{"compound": "cubic boron monophosphide", "system": "point defect Pt_B, site fraction 1/27", "method": "DFT-PBEsol", "remark": "doubtful", "substitution energy [eV]": 2.86}
{"compound": "antiperovskite Ti₃InN", "system": "point defect Y_In, site fraction 1/8", "method": "DFT (LDA)", "remark": "doubtful: it includes the strain energy of another functional's geometry", "substitution energy [eV]": 2.10}
{"compound": "Rh₄ZnGe₂", "space_group": "P4/mmm", "system": "point defect Li_Zn, site fraction 1/4", "method": "SevenNet-l3i5 (machine-learned potential)", "substitution energy [eV]": -0.42}
{"compound": "Bi₃SbS₃Te₃", "space_group": "Cm", "system": "point defect I_S (next to 3 Bi), site fraction 1/9", "method": "HSE06+D3(BJ)", "substitution energy [eV]": 0.19}
{"compound": "Mg₃CdSe₄", "space_group": "P-43m", "system": "point defect As_Se, site fraction 1/16", "method": "DFT-PBEsol", "substitution energy [eV]": 2.86}
{"compound": "C15b MgLaNi₄", "system": "point defect Li_Mg, site fraction 1/4", "method": "DFT-r2SCAN", "substitution energy [eV]": 0.06}
{"compound": "Au₂Pd₃Sn₂", "space_group": "C2/m", "system": "point defect Cd_Au, site fraction 1/8", "method": "DFT-r2SCAN", "substitution energy [eV]": -0.21}
{"compound": "ScGe₂TaO₈", "space_group": "I-4m2", "system": "point defect S_O (site 1 of 2), site fraction 1/32", "method": "MACE-MPA-0 (machine-learned potential)", "substitution energy [eV]": 3.92}
{"compound": "Y₃Sc₂Al₂N₇", "space_group": "C2/m", "system": "point defect As_N (next to 3 Al and 3 Y), site fraction 1/21", "method": "MS-B86bl", "remark": "doubtful: it includes the strain energy of another functional's geometry", "substitution energy [eV]": 2.40}
{"compound": "D019 WIr₃", "space_group": "P6₃/mmc", "system": "point defect Fe_Ir, site fraction 1/18", "method": "DFT-r2SCAN", "substitution energy [eV]": 0.42}
{"compound": "KHgC2N2I", "space_group": "Cmcm", "system": "Rb dopant on a K site, 1 in 6", "method": "DFT (LDA)", "remark": "doubtful: it includes the strain energy of another functional's geometry", "substitution energy [eV]": -0.08}
{"compound": "Cu10Sn3", "space_group": "P63/m", "system": "Ni substituting for Cu (site 2 of 4), 1 in 20", "method": "r²SCAN+rVV10", "remark": "doubtful", "substitution energy [eV]": -0.05}
{"compound": "Ir₃Ni", "space_group": "P4/mmm", "system": "point defect Pt_Ni, site fraction 1/8", "method": "TM", "remark": "doubtful: it includes the strain energy of another functional's geometry", "substitution energy [eV]": 0.33}
{"compound": "In₆PAs₂Sb₃", "space_group": "P3m1", "system": "point defect Ge_As (site 2 of 2), site fraction 1/6", "method": "r²SCAN+SOC", "remark": "doubtful: it includes the strain energy of another functional's geometry", "substitution energy [eV]": 1.16}
{"compound": "Sn₂Ge₂Si₃", "space_group": "P1", "system": "point defect P_Si (site 5 of 6), site fraction 1/12", "method": "DFT-r2SCAN", "remark": "doubtful", "substitution energy [eV]": 0.26}
{"compound": "scheelite-type zirconium(IV) silicate", "system": "point defect Ru_Zr, site fraction 1/4", "method": "DFT (LDA)", "remark": "doubtful: it includes the strain energy of another functional's geometry", "substitution energy [eV]": 10.76}